Simulation summary

* Cd3ZnS3Te [P3m1], (11-20) surface, 8.3 Å film: HISS (remark: doubtful: it includes the strain energy of another functional's geometry) surface energy 0.22 J m-2
* InSeS [Cm]: HSE06+D3(BJ) mixing enthalpy with respect to C2/m InSe₂ and C2/m InS₂ 14.92 meV per atom
* Pa₃P₄ [I-43d]: HISS N(E) within ~0.4 eV of EF 0.704 states/eV per atom
* NaPS₃ [P2₁/m], S-site As (site 3 of 5), substituted fraction x = 1/24: DFT (LDA) cell spin magnetic moment 1 μ_B, largest on-site spin moment 0.287 μ_B
* zincblende magnesium selenide, Mg-site Ti, substituted fraction x = 1/27: DFT-HSE06 computed largest energy gap near the Fermi level 1.853 eV, computed E_LUMO − E_HOMO 1.777 eV, cell spin magnetic moment 2 μ_B, largest on-site spin moment 1.617 μ_B; vs experiment: undoped MgSe (zinc blende, F-43m): band gap = 4.05 eV (300 K)
* Nb₅Pt₄Cu [P4/mmm], neutral vacancy on the Cu sublattice, 40-atom simulation cell: MS-B86bl (remark: doubtful) N(E) within ~0.4 eV of EF 0.760 states/eV per atom
* Au₂BrI, Au-site Zn in a sheet, doped with 25% zinc: WC (remark: doubtful) work function φ 4.49 eV
* SrLa2SnO6 [P21/c], Nb substituting for Sn, 1 in 4: CAM-B3LYP (remark: doubtful) computed largest energy gap near the Fermi level 4.652 eV